Computed values

At the DFT (r2SCAN) level, an O atom (bonded to 3 Ga; 2.19 Å from the defect) at an O vacancy holding two H (charge +2; as one H on metal and a hydroxyl; the missing O was bonded to 2 In and 2 Ga; nearest metals Ga at 1.8 Å, In at 2.0 Å, Ga at 2.4 Å, In at 2.6 Å and In at 3.7 Å) in amorphous InGaZnO4 (cooled at 270 K/ps) (remark: such values missed their lab check; a learned potential made the glass) shows a quadrupole coupling C_Q of ¹⁷O of 5.77 MHz and a field-gradient asymmetry η of 0.34.